First-principles data

We ran DD-PBE0 on HSE06 geometries on the vacancy-lithium pair (V_{Zn}–Li_{Zn}) in wurtzite ZnO [P6_3mc] (charge -1, spin 1, about C1 symmetry, nucleus: Zn with 4 O at 1.95 to 1.97 Å, 1.97 Å from the atom with the most spin, the higher in isotropic coupling's size of 2 such) (remark: the isotropic part lacks core polarization) and found that its ⁶⁷Zn isotropic hyperfine interaction A_iso is -10.3 MHz and its Zn-67 anisotropic HFCC A_dip (A∥ = A_iso + 2A_dip) is -0.91 MHz.

When the recoil ejection of SiBr3(SiH) from the surface of initially clean Si(100)-p(2×2) (asymmetric dimers) with 6.8 HBr/nm² added (kick along the outward normal to the group SiBr3(SiH) as a whole, which has 2 Si-Si bonds to the surface and whose Si lies 3.10 Å below the highest atom, 1.18 nm² cell at 0 K) is calculated with RPBE on r2SCAN geometries (remark: the same calculation in r2SCAN missed its lab check on differences between elements' cohesive energies), the unrelaxed removal energy of neutral SiBr3(SiH) (all atoms fixed) is 3.07 eV.

We ran transition-state theory with Eckart tunneling on ωB97M-V//ωB97X-D3(BJ) on the gas-phase reaction SnClI3 + HI → SnI4 + HCl (remark: this method missed its lab check on rates) and found that its log10 k_HPL at 100 °C (k in cm³/molecule/s) is -26.1, its log10 k_HPL at 200 °C (k in cm³/molecule/s) is -23.5, its log10 k_HPL at 300 °C (k in cm³/molecule/s) is -21.7 and its log10 k_HPL at 400 °C (k in cm³/molecule/s) is -20.4.

We ran r2SCAN on HSE06 geometries on Mn on La's site in hexagonal La2O3 [P-3m1] (charge +1, spin 3/2, about Cs symmetry, nucleus: O with 1 Mn at 1.76 Å and 3 La at 2.41 to 2.44 Å, 1.76 Å from the atom with the most spin) (remark: this charge is never the stable one) and found that its ¹⁷O NQCC is -5.85 MHz and its spin density integrated over the atom's Voronoi cell is 0.045 electrons.

When the reaction CH3C(C)CH2* → CH2C(C)CH2* + H* on Al-terminated D023-ZrAl3(110) is calculated with rev-vdW-DF2, the breaking C-H bond distance at the TS is 1.59 Å, the imaginary frequency of the transition state (magnitude, rigid slab) is 1220 cm⁻¹, the net atomic Bader charges summed over the adsorbate in the transition state is -2.93 e and the ZPE difference between transition state and initial state is -0.17 eV.

We ran HISS + one-dimensional multiphonon theory with HSE06 coupling on Bi on Ge's site next to C on Ge's site in diamond-cubic Ge [Fd-3m] (net spin 1 μB at charge 0 and 0 μB at charge -1) (remark: from an extrapolated curve; other routes probably dominate; such values missed their lab check badly, and real capture can be far faster) and found that its direct multiphonon hole capture cross-section at 300 K, charge state -1 is 2e-23 cm².

When the aqueous conversion of [Ce(C6H6NO6)(H2O)5] (distorted capped square antiprismatic, doublet, ligand bound by 1 amine N and 3 carboxyl O) to [Ce(C6H6NO6)(H2O)4] (dodecahedral, doublet, ligand bound by 1 amine N and 3 carboxyl O) (balanced by liquid water; ligand, in any protonation state: nitrilotriacetate) is calculated with LC-ωPBE-D3(BJ)/SMD//B3LYP-D4 with no outer waters (remark: not checked against measurements), the Gibbs energy change under standard-state conditions at 25 °C is -6.4 kJ mol⁻¹.

When an O atom (bonded to 3 In and 1 Zn; 2.97 Å from the defect) at interstitial H (charge +1; as a hydroxyl; nearest metals In at 2.6 Å, In at 2.7 Å, In at 2.7 Å, In at 2.8 Å and In at 2.9 Å) in amorphous ternary oxide containing indium and zinc in a mole ratio of 1 to 1 is calculated with DFT-r2SCAN (remark: such values missed their lab check; a learned potential made the glass), the C_Q (e²qQ/h) of ¹⁷O is 1.89 MHz and the asymmetry parameter η of the electric field gradient tensor is 0.64.

When one impact of a neutral 50 eV Ar atom on α-quartz SiO2(0001) with a geminal silanol density of 9.7 nm⁻² (incident along the normal, aimed at a point 0.1 Å from the highest Si atom, on a line that passes 1.36 Å from O at the top and 1.42 Å from O 0.2 Å below the top, slab at 0 K, depths below the host's highest atom, negative above it) is calculated with r2SCAN molecular dynamics (remark: the total energy wasn't well conserved; one trajectory, not a mean), the projectile KE after 36 fs is 1.26 eV, the projectile KE after 59.4 fs is 1.59 eV, the projectile KE after 82 fs is 1.55 eV, the projectile KE after 104.8 fs is 1.56 eV, the projectile KE after 127.7 fs is 1.58 eV and the projectile KE after 149.6 fs is 1.59 eV.

When an O atom (bonded to 2 In and 2 Zn; 3.26 Å from the defect) at an O vacancy with one H 3.5 Å away (charge -1; as H on metal; the missing O was bonded to 3 In and 1 Zn; the metals nearest to the vacant site are Zn at 1.5 Å, Zn at 1.7 Å, Zn at 1.8 Å, Zn at 2.4 Å and Zn at 3.2 Å) in amorphous InGaZnO4 is calculated with DFT-r2SCAN (remark: such values missed their lab check; a learned potential made the glass; metals trap two of the electrons, and in HSE06 such forms are almost never as stable as charge +1; includes a lasting rearrangement of the glass), the C_Q (e²qQ/h) of ¹⁷O is -3.10 MHz and the asymmetry parameter η of the electric field gradient tensor is 0.76.

When V_Si near the interface of a pseudomorphic Ge film on Si(001) (2.1 Å into the Si from interface 1, at a site bonded to 4 Si) is calculated with DFT-HSE06 (remark: one site in one model; one charge is only metastable; the defect moves or rebonds away from this site; a nearby site is lower; a lower state of another sort isn't counted; this method missed its lab check), the 0/-1 CTL with respect to the VBM of Ge is -0.76 eV, the depth of the (0/-1) transition level below the Ge conduction band edge is 1.21 eV, the 0/-1 CTL with respect to the VBM of Si is 0.20 eV and the depth of the (0/-1) transition level below the Si conduction band edge is 0.92 eV.

We ran B3LYP-D4/C-PCM on transition state 1 of the Zr(OH)3-OZr(OH)3 + HF2⁻ reaction in water (Zr–O scission, cluster model of ZrO2) (3 further explicit waters, etchant at 1 mol/L, a path on which the metal first binds the new group; at this point: Zr-F forms) and found that its magnitude of the imaginary wavenumber is 89 cm⁻¹ and its forming bond–leaving group bond angle is 71 degrees.

When Zn randomly substituted for Ir in cubic Ir [Fm-3m] (2.9 per 100 lattice sites) is calculated with r2SCAN on PBEsol geometries, the density of states at the Fermi level is 0.84 states/(eV atom).

When a Zn atom (bonded to 4 O; 3.76 Å from the defect) at an O vacancy holding one H (charge +1; as H on metal; the missing O was bonded to 3 Ga; nearest metals Ga at 1.8 Å, Ga at 1.9 Å, Ga at 2.9 Å, Ga at 3.5 Å and Zn at 3.5 Å) in amorphous Ga-Zn oxide (Ga:Zn = 2:1) is calculated with HSE06 on r2SCAN geometries (remark: such values missed their lab check; a learned potential made the glass), the ⁶⁷Zn quadrupole coupling constant (C_Q) is -32.0 MHz.

We ran LAK on r2SCAN geometries on a Ga atom (bonded to 5 O; 3.38 Å from the defect) at interstitial H (charge -1; as a hydroxyl; nearest metals Ga at 2.3 Å, Ga at 2.7 Å, Ga at 2.7 Å, Ga at 2.7 Å and In at 2.8 Å) in amorphous ternary oxide containing indium and gallium in a mole ratio of 1 to 5 (remark: such values missed their lab check; a learned potential made the glass; metals trap two of the electrons, and in HSE06 such forms are almost never as stable as charge +1; includes a lasting rearrangement of the glass) and found that its ⁷¹Ga quadrupolar coupling constant C_Q is 13.0 MHz.

When SiMe3(NMe2) adsorbed on AlN(10-10), with one F on each top Al and one H on each top N (coverage 1.08 per nm², intact) is calculated with r2SCAN+rVV10, the distortion energy of the surface on adsorption is 0.02 eV, the deformation energy of the adsorbate is 0.02 eV, the interaction energy of the deformed adsorbate and surface is -0.67 eV and the nonlocal dispersion component of E_ads is -0.38 eV.

When the reaction SiCl4* → SiCl3* + Cl* on Si-terminated NbSi2(10-12) precovered with 6.5 Br per nm² (1.53 nm² cell) is calculated with harmonic transition-state theory on rev-vdW-DF2 (remark: this method missed its lab check on clean surfaces' barriers; the surface itself rearranges; the layer rearranges into a higher form than its reference, and a lower one may exist; DFT didn't follow the whole path; may be too fast, as any rise to the separated fragments isn't counted), the lg(k_fwd/s⁻¹) at 200 °C is -16.9, the lg(k_fwd/s⁻¹) at 300 °C is -11.9, the lg(k_fwd/s⁻¹) at 400 °C is -8.3 and the log10 of the reactive sticking coefficient at 300 °C, neglecting site blocking by the layer is -24.9.

When an O atom (bonded to 3 Ga; 3.20 Å from the defect) at interstitial H (charge +1; as a hydroxyl; nearest metals Ga at 2.4 Å, Ga at 2.7 Å, In at 2.8 Å, In at 2.8 Å and In at 2.8 Å) in amorphous ternary oxide containing indium and gallium in a mole ratio of 1 to 1 is calculated with HSE06 on r2SCAN geometries (remark: such values missed their lab check; a learned potential made the glass), the C_Q (e²qQ/h) of ¹⁷O is 5.40 MHz.

When a vacancy of N next to a vacancy of Si in β-Si3N4 [P63/m] (on the N site with 3 Si neighbours at a mean 1.74 Å, net spin 0 μB at charge -1 and 1 μB at charge -2, in a metastable form at charge -2) is calculated with DFT-HSE06 (remark: a lower electronic state was found; one charge is never the lowest (negative U); the carrier moves to other atoms on the way, and a lower barrier may exist; one vibration describes it poorly; such barriers missed their lab check, and real ones can be far lower), the Eb,n (classical, CC diagram, q = -1 before capture) is 0.00 eV and the Marcus electron-capture barrier, q = -1 is 0.01 eV.

We ran DFT-PBEsol on Bi at the Σ19 (116)[1-10] symmetric tilt grain boundary in bcc Mo (one solute atom per 0.61 nm²) (remark: the same calculation in r2SCAN missed its lab check) and found that its min E_seg vs. substitutional solute in bulk Mo (E_seg < 0: segregation favored) is -2.06 eV.

When F on O's site next to Y on Hf's site in HfSiO4 [I41/amd] (charge -1, spin 1/2, about Cs symmetry, nucleus: Si with 3 O at 1.63 to 1.64 Å and 1 F at 1.95 Å, with the most spin) is calculated with DFT-HSE06 (remark: this charge is never the stable one), the spin density integrated over the atom's Voronoi cell is 0.416 electrons, the site-projected net spin of s character (PAW sphere) is 0.067 electrons, the site-projected net spin of p character (PAW sphere) is 0.104 electrons and the d contribution to the site's PAW-sphere spin magnetisation is 0.037 electrons.

We ran HSE06-D3(BJ)//r2SCAN+rVV10 on the reaction Sn(CH3COO)2* + F* + CH3COOH(g) → Sn(CH3COO)3* + HF(g) at a top Sn atom (originally bonded to 6 F) on SnF4(001) slab (1.65 nm² cell) (remark: not checked against measurements) and found that its reaction energy of the ligand's uptake is -0.15 eV.

We ran r2SCAN ΔSCF on r2SCAN+rVV10 geometries on an O atom (bonded to C, and to Hf of the surface) of intact adsorbed Mo(CO)6 on hydroxylated monoclinic HfO2(-111), with 2.3 terminal OH, 2.3 bridging OH and 2.3 H2O per nm² (coverage 0.76 per nm²) (remark: not checked against measurements) and found that its ΔEB(O 1s) vs. O bonded to C in gas-phase molybdenum hexacarbonyl is -0.49 eV, its initial-state part of the O 1s shift (relative to O bonded to C in gaseous hexacarbonylmolybdenum) is 0.55 eV and its final-state (screening) part of the O 1s shift (relative to O bonded to C in gaseous hexacarbonylmolybdenum) is -1.04 eV.

We ran DFT-r2SCAN on niobium at the aluminum position (Nb_{Al}) in α-Al2O3 [R-3c] (net spin 2 μB at charge 0 and 3 μB at charge -1) (remark: such barriers missed their lab check, and real ones can be far lower) and found that its Eb,n (classical, CC diagram, q = 0 before capture) is 0.12 eV and its Marcus electron-capture barrier, q = 0 is 0.11 eV.